* bare α-Al2O3(0001), recoil ejection of O from the surface, kick 50° from the outward normal at a random open azimuth to the O atom, which has 3 O-Al bonds to the surface and lies 0.14 Å below the highest atom, 1.37 nm² cell at 0 K: r2SCAN molecular dynamics (remark: not checked against measurements; from the kinematics of one elastic head-on hit from behind, so not a sputtering threshold) minimum incident He ion energy to reach the recoil threshold 22.5 eV, minimum incident Ne ion energy to reach the recoil threshold 14.6 eV, minimum incident Ar ion energy to reach the recoil threshold 17.7 eV, minimum incident Kr ion energy to reach the recoil threshold 26.8 eV, minimum incident Xe ion energy to reach the recoil threshold 37.3 eV, threshold incident electron energy E_th for knock-on ejection 96.2 keV
* bare rutile SnO2(110), recoil ejection of O from the surface, kick 50° from the outward normal at a random open azimuth to the O atom, which has 2 O-Sn bonds to the surface and is outermost, 1.29 nm² cell at 0 K: r2SCAN molecular dynamics (remark: not checked against measurements; not converged with the k-mesh; a weaker kick sends it skimming sideways, and might free it in the end; from the kinematics of one elastic head-on hit from behind, so not a sputtering threshold) minimum incident He ion energy to reach the recoil threshold 11.2 eV, minimum incident Ne ion energy to reach the recoil threshold 7.28 eV, minimum incident Ar ion energy to reach the recoil threshold 8.80 eV, minimum incident Kr ion energy to reach the recoil threshold 13.3 eV, minimum incident Xe ion energy to reach the recoil threshold 18.6 eV, threshold incident electron energy E_th for knock-on ejection 49.9 keV
* Cl-substituted monolayer MoS₂ (2.9 Cl per nm² on S sites), recoil ejection of Mo from the surface, outward normal kick, Mo site with 4 Mo-S and 2 Mo-Cl bonds to the surface, 1.90 Å down from the uppermost atom, 1.40 nm² surface cell at 0 K: r2SCAN molecular dynamics (remark: not checked against measurements; it passes close to another atom; from the kinematics of one elastic head-on hit from behind, so not a sputtering threshold) minimum incident He ion energy to reach the recoil threshold 77.3 eV, minimum incident Ne ion energy to reach the recoil threshold 20.7 eV, minimum incident Ar ion energy to reach the recoil threshold 14.3 eV, minimum incident Kr ion energy to reach the recoil threshold 11.9 eV, minimum incident Xe ion energy to reach the recoil threshold 12.2 eV, threshold incident electron energy E_th for knock-on ejection 379 keV
* hydroxylated MgO(111), with 13.1 bridging OH per nm², recoil ejection of H from the surface, T = 0 K, cell area A = 0.91 nm², outward recoil ⊥ surface, outermost H bound to 1 surface O: r2SCAN molecular dynamics (remark: not checked against measurements; from the kinematics of one elastic head-on hit from behind, so not a sputtering threshold) minimum incident He ion energy to reach the recoil threshold 8.55 eV, minimum incident Ne ion energy to reach the recoil threshold 30.3 eV, minimum incident Ar ion energy to reach the recoil threshold 57.2 eV, minimum incident Kr ion energy to reach the recoil threshold 117 eV, minimum incident Xe ion energy to reach the recoil threshold 182 eV, threshold incident electron energy E_th for knock-on ejection 2.52 keV
* amorphous SiO₂ with free surface OH in reconstructed form, with HCl added at 2.8 per nm², recoil ejection of H from the surface, kick along the outward normal to the H atom and not to its ligands, which has 1 H-Cl bond to the surface or its ligands and lies 0.90 Å below the highest atom, 1.45 nm² cell at 0 K: r2SCAN molecular dynamics (remark: not checked against measurements; may be off, as the trajectory didn't conserve energy well; a learned potential made the glass; from the kinematics of one elastic head-on hit from behind, so not a sputtering threshold) minimum incident He ion energy to reach the recoil threshold 7.48 eV, minimum incident Ne ion energy to reach the recoil threshold 26.5 eV, minimum incident Ar ion energy to reach the recoil threshold 50.1 eV, minimum incident Kr ion energy to reach the recoil threshold 102 eV, minimum incident Xe ion energy to reach the recoil threshold 159 eV, threshold incident electron energy E_th for knock-on ejection 2.21 keV
* initially clean Cu(111) with 9.1 H atoms added per nm², recoil ejection of H from the surface, outermost H atom with 3 H-Cu bonds to the surface, recoil along the outward surface normal, 0.66 nm² cell, 0 K: r2SCAN molecular dynamics (remark: this method missed its lab check on differences between elements' cohesive energies; from the kinematics of one elastic head-on hit from behind, so not a sputtering threshold) minimum incident He ion energy to reach the recoil threshold 4.13 eV, minimum incident Ne ion energy to reach the recoil threshold 14.6 eV, minimum incident Ar ion energy to reach the recoil threshold 27.6 eV, minimum incident Kr ion energy to reach the recoil threshold 56.5 eV, minimum incident Xe ion energy to reach the recoil threshold 87.7 eV, threshold incident electron energy E_th for knock-on ejection 1.22 keV
* fluorinated anatase TiO2(001), with 4.7 terminal F per nm², recoil ejection of O from the surface, primary knock-on atom O, 0.91 Å deeper than the outermost atom, 2 O–Ti bonds to the slab, directed along the normal toward vacuum, 1.28 nm² cell, 0 K: r2SCAN molecular dynamics (remark: not checked against measurements; from the kinematics of one elastic head-on hit from behind, so not a sputtering threshold) minimum incident He ion energy to reach the recoil threshold 16.0 eV, minimum incident Ne ion energy to reach the recoil threshold 10.4 eV, minimum incident Ar ion energy to reach the recoil threshold 12.5 eV, minimum incident Kr ion energy to reach the recoil threshold 19.0 eV, minimum incident Xe ion energy to reach the recoil threshold 26.5 eV, threshold incident electron energy E_th for knock-on ejection 69.9 keV
* fluorinated monoclinic ZrO₂(1̄11) at a coverage of 18.0 F nm⁻², recoil ejection of F from the surface, primary knock-on atom F, 0.86 Å deeper than the outermost atom, 2 F–Zr bonds to the slab, directed along the normal toward vacuum, 1.33 nm² cell, 0 K: r2SCAN molecular dynamics (remark: not checked against measurements; from the kinematics of one elastic head-on hit from behind, so not a sputtering threshold) minimum incident He ion energy to reach the recoil threshold 13.4 eV, minimum incident Ne ion energy to reach the recoil threshold 7.73 eV, minimum incident Ar ion energy to reach the recoil threshold 8.84 eV, minimum incident Kr ion energy to reach the recoil threshold 12.8 eV, minimum incident Xe ion energy to reach the recoil threshold 17.5 eV, threshold incident electron energy E_th for knock-on ejection 63.0 keV